First-principles data

KBaSeCl (P4/mmm) by PET-OMAD-S (machine-learned potential) -> shear modulus (Hill average) 16.03 GPa, Young's modulus (Hill average) 40.77 GPa, elastic constant C11 53.80 GPa, elastic constant C12 30.64 GPa, elastic constant C13 9.85 GPa, elastic constant C33 60.60 GPa
Zn2CdTe3 (Cmc21) by Stillinger-Weber (force field) -> shear modulus (Hill average) 20.17 GPa, Young's modulus (Hill average) 53.16 GPa, Poisson's ratio (Hill average) 0.318, longitudinal speed of sound in a polycrystal 3.625 km/s, transverse speed of sound in a polycrystal 1.873 km/s, elastic Debye temperature 200.6 K
Mg2Y2Au2AgZn (P-4m2) by PET-MAD-S 1.6 (machine-learned potential) -> shear modulus (Hill average) 15.58 GPa, Young's modulus (Hill average) 43.34 GPa, elastic constant C11 88.55 GPa, elastic constant C12 52.83 GPa, elastic constant C13 57.25 GPa, elastic constant C33 85.77 GPa
Ca3CdF8 (Pm-3m) by DFT (r2SCAN) -> shear modulus (Hill average) 41.85 GPa, Young's modulus (Hill average) 109.7 GPa, highest zone-centre vibration of the computed cell 403.4 cm⁻¹, energy of mixing from CaF2 and CdF2 in the Fm-3m structure 1.876 meV/atom, Poisson's ratio (Hill average) 0.310, longitudinal speed of sound in a polycrystal 6.194 km/s
SrPdZn (P-6m2) by PET-OMat-S (machine-learned potential) -> shear modulus (Hill average) 16.35 GPa, Young's modulus (Hill average) 43.93 GPa, elastic constant C11 84.08 GPa, elastic constant C12 58.14 GPa, elastic constant C13 32.53 GPa, elastic constant C33 45.33 GPa
Ge4S2SeTe (Cm) by MACE-MPA-0 (machine-learned potential) -> shear modulus (Hill average) 15.65 GPa, Young's modulus (Hill average) 40.81 GPa, Poisson's ratio (Hill average) 0.304, longitudinal speed of sound in a polycrystal 3.350 km/s, transverse speed of sound in a polycrystal 1.779 km/s, elastic Debye temperature 206.4 K
CrW3Sb8 (P422) by MACE-MPA-0 (machine-learned potential) (remark: not the ground state) -> shear modulus (Hill average) 50.57 GPa, Young's modulus (Hill average) 133.1 GPa, highest zone-centre vibration of the computed cell 163.8 cm⁻¹, energy of mixing from CrSb2 and WSb2 in the I4/mcm structure -10.44 meV/atom, Poisson's ratio (Hill average) 0.316, longitudinal speed of sound in a polycrystal 4.263 km/s
Na2Cd2F4BrCl (I4mm) by SevenNet-0 (machine-learned potential) -> shear modulus (Hill average) 4.45 GPa, Young's modulus (Hill average) 12.57 GPa, elastic constant C11 44.66 GPa, elastic constant C12 18.39 GPa, elastic constant C13 16.03 GPa, elastic constant C33 30.84 GPa
In3P2As (C222) by PET-OMAD-S (machine-learned potential) -> shear modulus (Hill average) 29.39 GPa, Young's modulus (Hill average) 75.99 GPa, Poisson's ratio (Hill average) 0.293, Vickers hardness (empirical estimate) 4.438 GPa, longitudinal speed of sound in a polycrystal 4.451 km/s, transverse speed of sound in a polycrystal 2.410 km/s
IrCo7 (Fm-3m) by PET-OMat-S (machine-learned potential) -> shear modulus (Hill average) 95.71 GPa, Young's modulus (Hill average) 241.5 GPa, elastic constant C11 241.5 GPa, elastic constant C12 132.8 GPa, elastic constant C44 139.7 GPa, Poisson's ratio (Hill average) 0.262
tristrontium diphosphide (C2/m) by DFT (PBEsol) -> shear modulus (Hill average) 17.54 GPa, Young's modulus (Hill average) 45.24 GPa, highest zone-centre vibration of the computed cell 285.2 cm⁻¹, Poisson's ratio (Hill average) 0.289, longitudinal speed of sound in a polycrystal 4.158 km/s, transverse speed of sound in a polycrystal 2.263 km/s
W8Pd (I4/mmm) by EAM (force field) -> shear modulus (Hill average) 137.7 GPa, Young's modulus (Hill average) 354.9 GPa, elastic constant C11 439.7 GPa, elastic constant C12 203.5 GPa, elastic constant C13 192.7 GPa, elastic constant C33 462.0 GPa
ordered GaAs0.8Sb0.2 (I-4m2) by GFN1-xTB (tight binding) -> shear modulus (Hill average) 26.52 GPa, Young's modulus (Hill average) 68.74 GPa, elastic constant C11 96.26 GPa, elastic constant C12 28.34 GPa, elastic constant C13 43.52 GPa, elastic constant C33 82.00 GPa
Mg3Sc2Ru (P4/mmm) by PET-OMat-S (machine-learned potential) -> shear modulus (Hill average) 33.68 GPa, Young's modulus (Hill average) 83.99 GPa, elastic constant C11 131.2 GPa, elastic constant C12 19.55 GPa, elastic constant C13 39.24 GPa, elastic constant C33 61.05 GPa
BaSr2Y4O9 (R3) by DFT (PBEsol) -> shear modulus (Hill average) 48.72 GPa, Young's modulus (Hill average) 128.3 GPa, elastic constant C11 198.8 GPa, elastic constant C12 97.41 GPa, elastic constant C13 61.46 GPa, elastic constant C33 209.8 GPa
ScNaF4 (P4/mmm) by DFT (PBEsol) -> shear modulus (Hill average) 42.95 GPa, Young's modulus (Hill average) 110.1 GPa, elastic constant C11 183.7 GPa, elastic constant C12 94.36 GPa, elastic constant C13 28.95 GPa